{"formula": "Si", "case": "complex of a substitutional Zn atom and a lattice vacancy (Zn_Si–V_Si), net spin 0 μB at charge 0 and 1 μB at charge -1", "xc": "r2SCAN meta-GGA", "remark": "it has rearranged away from the named sites; the carrier changes its orbital on the way; such barriers missed their lab check, and real ones can be far lower", "Marcus barrier height for electron trapping at the defect with charge 0 [eV]": 0.73}
{"formula": "monoclinic HfO2", "sg": "#14", "case": "C substituting for O (C_O), on the O site with 3 Hf neighbours at a mean 2.08 Å, net spin 1 μB at charge +5 and 0 μB at charge +4", "xc": "DD-r²SCAN", "remark": "it has rearranged away from the named sites; one charge is never the lowest (negative U); other motions may carry the capture; one vibration describes it poorly; from an extrapolated curve; such barriers missed their lab check, and real ones can be far lower", "Marcus barrier height for electron trapping at the defect with charge +5 [eV]": 0.30}
{"formula": "beta-Si3N4", "sg": "#176", "case": "S substituting for N (S_N), on the N site with 3 Si neighbours at a mean 1.74 Å, net spin 0 μB at charge -1 and 1 μB at charge -2, in a metastable form at charge -1", "xc": "HSE06 hybrid DFT", "remark": "it has rearranged away from the named sites; one charge is never the lowest (negative U); such barriers missed their lab check, and real ones can be far lower", "Marcus barrier height for electron trapping at the defect with charge -1 [eV]": 0.01, "Marcus barrier for valence-band hole capture by the -2 charge state [eV]": 2.07}
{"formula": "4H-SiC", "case": "Ni substituting for Si (Ni_Si), on the hexagonal site of Si, net spin 1 μB at charge +1 and 2 μB at charge 0", "xc": "DD-r²SCAN", "remark": "such barriers missed their lab check, and real ones can be far lower", "Marcus barrier for valence-band hole capture by the 0 charge state [eV]": 0.05}